Computed values

rhombohedral aluminum selenide (Al₂Se₃) (space group R3̄c)
functional: rSCAN
calculated smallest direct gap: 1.943 eV
experiment: Al2Se3 (defect wurtzite, P63mc): band gap 3.1 eV (300 K)

rhombohedral RuCu₅ (space group R32)
functional: HSE12s+SOC
density of states within about 0.2 eV of the Fermi level: 0.292 states/eV per atom